| Crystal | Space group | Case | Method | Remark | Result | lab value |
|---|---|---|---|---|---|---|
| hexagonal Li3As | P6_3/mmc | on the lattice of Li3Sb | PBE | - | ⟨dNN⟩ 2.729 angstrom; average nearest-neighbor distance at the 11-coordinate As site 2.895 angstrom | - |
| hexagonal CsLuS2 | P6_3/mmc | +3% biaxial strain in the (0001) plane, other dimensions held | HSE06 | - | theoretical bandgap energy 3.20 eV | - |
| trigonal Mg3CdZn2Se6 | P3m1 | - | revPBE | - | hole effective mass mh* harmonically averaged over directions 0.479 m_e | - |
| monoclinic Zr2PtNiSi4 | Pm | - | SevenNet-l3i5 (machine-learned potential) | - | bulk modulus 112 GPa | - |
| Ge2Ga2O5 | P-3m1 | - | rVV10 | - | electron band mass 0.20 m_e | - |
| WS2 | P63/mmc | +2% biaxial strain in the (0001) plane | PBE0@PBE | - | theoretical bandgap energy 1.98 eV | unstrained WS2 (2H, P63/mmc): band gap = 1.3 eV (indirect) |
| monoclinic SnWO5 | Pm | +1.2% uniaxial strain along [001] | PBE | - | theoretical direct gap Eg,dir 1.166 eV | - |
| trigonal SnGe2 | P3m1 | - | GFN1-xTB (tight binding) | - | polycrystalline shear modulus in the Voigt-Reuss-Hill approximation 24.65 GPa; Hill Young's modulus EH 65.62 GPa; C11 97.78 GPa; C12 48.73 GPa; C13 44.65 GPa; C33 112.3 GPa | - |
| trigonal PtNiCo3 | P3m1 | on the lattice of PtNiAl3 | PBEsol | doubtful: a control may not isolate what it is meant to, or may not be quite as described | electronic DOS in a window of about ±0.2 eV centered on the Fermi energy 1.432 states/eV per atom | - |
| GeBi2Te4 | - | nanosheet, +1% uniaxial strain along a shortest lattice vector | PBE | doubtful | CBM depth below vacuum 4.37 eV | - |
| tetragonal SrLaAlO4 | I4mm | - | HSE06@PBE | - | theoretical bandgap energy 4.98 eV | - |
| half-Heusler IrMnSb | F-43m | +1.2% uniaxial strain along [001] | TPSS | - | net spin moment 1.02 μ_B/atom | unstrained IrMnSb (C1_b half-Heusler, F-43m): saturation moment per atom = 1.27 μB |
| Ba2CoP3 | P21/c | - | PBE | - | net spin moment 0.00 μ_B/atom | - |
| tetragonal Cs2PdCl4 | P4/mmm | on the lattice of Tl2PdCl4 | r²SCAN | - | theoretical direct gap Eg,dir 1.850 eV | - |
| tetragonal Cu2FeTiSe4 | I-42m | - | AM05 | doubtful: it includes the strain energy of another functional's geometry | formation enthalpy -0.36 eV/atom | - |
| monoclinic Hf2N2O | P2_1/m | - | HSEsol | - | theoretical direct gap Eg,dir 2.798 eV | - |
| trigonal VW7N8 | P3m1 | +1.5% uniaxial strain along [0001] | PBEsol | - | atomic volume 9.9 A^3/atom | - |
| MoReS4 | - | nanosheet, -3% biaxial strain in its plane | r²SCAN+SOC | - | E_vac − EF 4.49 eV | - |
| rutile TiO2 | - | -1.5% biaxial strain in the (001) plane | PBE | - | hole effective mass mh* harmonically averaged over directions 2.069 m_e; strain energy 5.202 meV atom⁻¹; average in-plane stress (tensile positive) -5.288 GPa | unstrained TiO2 (anatase, I41/amd): hole mass = 0.8 m_e |
| tetragonal CsGaRe2O6 | P4/mmm | +3.38% shear strain between [100] and [001] | PBE | - | net spin moment 0.03 μ_B/atom | - |
| hexagonal GaBNSb | P-6m2 | - | vdW-DF-cx | without LO-TO splitting | highest optical phonon frequency at Γ 893 cm-1 | - |
| monoclinic Au2BiSbTe4 | Cc | - | PBE | - | atomic volume 31.3 A^3/atom | - |
| C15 ZrZn2 | - | - | rev-vdW-DF2 | - | electronic DOS in a window of about ±0.2 eV centered on the Fermi energy 1.243 states/eV per atom | - |
| alpha-Ti | - | - | GFN1-xTB (tight binding) | - | bulk modulus 153 GPa | bulk modulus = 104 GPa (293 K) |
| tetragonal CSiO4 | I4_1md | +1.2% uniaxial strain along [110] | r²SCAN | - | unit cell dimension a 5.506 angstrom; c lattice constant 7.509 angstrom; volumetric mass density 3.038 g/cm³; ⟨dNN⟩ 1.412 angstrom; minimum first-shell distance around C 1.160 angstrom; longest C–neighbour distance in the first coordination sphere 1.160 angstrom | - |
| hexagonal TaVC2 | P-6m2 | - | PBE | - | atomic volume 12.1 A^3/atom | - |
| hexagonal SiGe3 | P-6m2 | - | PBE | - | formation enthalpy 0.02 eV/atom | - |
| cubic Al2Ni | Fm-3m | - | optB86b-vdW | - | electronic DOS in a window of about ±0.2 eV centered on the Fermi energy 0.433 states/eV per atom; ⟨vF⟩ 8.958 10⁵ m/s; polycrystalline shear modulus in the Voigt-Reuss-Hill approximation 53.22 GPa; Hill Young's modulus EH 138.4 GPa; C11 189.0 GPa; C12 78.28 GPa | - |
| SrCaMn2O5 | Pmmm | - | r²SCAN+rVV10 | - | net spin moment 0.77 μ_B/atom | - |
| Hf2TiSe6 | Immm | - | PBE | - | formation enthalpy -0.86 eV/atom | - |
| hexagonal B2NP | P-6m2 | - | HSE06 | - | theoretical bandgap energy 0.73 eV | - |
| SnP2S6 | - | nanosheet | PBE | - | unit cell dimension a 6.137 angstrom; ⟨dNN⟩ 2.110 angstrom; out-of-plane distance between the outermost atoms 3.374 angstrom; minimum first-shell distance around Sn 2.619 angstrom; longest Sn–neighbour distance in the first coordination sphere 2.619 angstrom | - |